Calculated properties

We ran PET-MAD corrected by r²SCAN on Rb2KYF6 (rubidium potassium yttrium fluoride) in No. 14 and found that its heat of fusion per mass is 218 kJ/kg.